{"formula": "cubic Laves phase HfNi₂", "xc": "DFT-PBEsol", "net spin moment [μ_B/atom]": 0.00}
{"formula": "orthorhombic C3 Nb1 Ti2", "sg": "Pnma", "xc": "DFT-r2SCAN", "net spin moment [μ_B/atom]": 0.00}